First-principles data

Formula & Space group & Case & Theory & Result \\
\hline
Cu$_{7}$Zn & Fm$\bar{3}$m & neutral Zn vacancy defect (v$_{Zn}$), Cu-rich limit, 32-atom supercell & DFT-r2SCAN & formation energy 1.1 eV \\
Sn$_{2}$S$_{3}$Te & P1 & neutral Te vacancy defect (v$_{Te}$) (site 2 of 2), calculated in a cell of 24 atoms & vdW-DF2 & density of states within about 0.4 eV of the Fermi level 0.176 states/eV per atom \\